DFT results

1. orthorhombic Sr₂SnS₃Se (space group Ama2, No. 40): HSE06 calculated maximum bandgap in the neighbourhood of the Fermi energy 3.217 eV, calculated E_gap (HOMO-LUMO) 3.217 eV
2. tetragonal Pt₄NiCu₄ (001) surface (space group I4/mmm, No. 139), film 7.3 angstroms in thickness: LDA (remark: doubtful: it includes the strain energy of another functional's geometry) surface energy γ 2.6 J/m2
3. orthorhombic CuGaSiO₄ (space group I2₁2₁2₁, No. 24), point defect Sb_Si, 1 out of 4: sX-LDA (remark: doubtful) calculated maximum bandgap in the neighbourhood of the Fermi energy 2.597 eV
4. tetragonal Pd₈Cu (110) surface (space group I4/mmm, No. 139), film 17.3 angstroms in thickness: r²SCAN calculated bandgap 0.0 eV
5. hexagonal CaYS₂ (11-20) surface (space group P6₃/mmc, No. 194), film 5.8 angstroms in thickness: LDA average DOS within approximately ±0.2 eV of the Fermi level 0.624 states/eV per atom
6. monoclinic Ge₂PtS₂Te₂ (space group C2/m, No. 12), ultrathin sheet, number of layers: 2: r²SCAN+D3(BJ) calculated bandgap 0.7 eV
7. tetragonal BaAuAl₂Ge (100) surface (space group I4mm, No. 107), film 8.9 angstroms in thickness: SOGGA workfunction 3.5 eV
8. cubic SrCaSi (110) surface (space group F-43m, No. 216), film 12.9 angstroms in thickness: vdW-DF-C09 (remark: doubtful: it includes the strain energy of another functional's geometry) surface energy γ 0.9 J/m2
9. NbRu2Al (space group Fm-3m): HSEsol average DOS within approximately ±0.4 eV of the Fermi level 0.030 states/eV per atom
10. trigonal CoNi₃Cu₂ (0001) surface (space group P-3m1, No. 164), film 18.2 angstroms in thickness: HSE06 calculated bandgap 0.0 eV
11. tetragonal Ni₆Sb (space group P4/mmm, No. 123), neutral point defect V_Ni (site 2 of 3), 28-atom host supercell, Sb-rich regime: r²SCAN+rVV10 formation energy E_f 1.6 eV
12. monoclinic LiH₂N (space group C2/c, No. 15), ultrathin sheet, number of layers: 2: HISS IP 5.7 eV
13. tetragonal TaN (space group I4₁md, No. 109), neutral point defect V_N, 36-atom simulation cell: r²SCAN total spin moment ms of the cell 1 μ_B, largest local magnetic moment (spin contribution) 0.083 μ_B
14. Sr2Ir4GeSb3 (space group P-4m2): PBEsol (remark: doubtful: the average over energy may be far from the value at the Fermi level itself, and can even change the other way) average DOS within approximately ±0.4 eV of the Fermi level 0.525 states/eV per atom
15. monoclinic Sn₃Ge₄Se₂Te₅ (space group Cm, No. 8): r²SCAN calculated maximum bandgap in the neighbourhood of the Fermi energy 0.234 eV, calculated E_gap (HOMO-LUMO) 0.234 eV
16. Zr6AuSn (space group Pm-3), neutral Zr vacancy, 32-atom cell, from the pure elements: HSE06 (remark: doubtful: it includes the strain energy of another functional's geometry) formation energy E_f 2.6 eV